When the reaction Mg-O + NH3 → Mg-NH2 + H-O of one molecule with one Mg-O bond in amorphous-phase CaMgSi2O6 (search over bonds of this kind, lowest result) is calculated with r2SCAN on r2SCAN+rVV10 geometries (remark: barely checked against measurements; a learned potential made the glass; probably about 0.2 eV too low, to judge by coupled cluster on molecules; the search is unsure in glasses with a metal; not counting bonds whose product is barely a minimum), the barrier height ΔE‡ relative to the infinitely separated molecule and glass is 1.09 eV.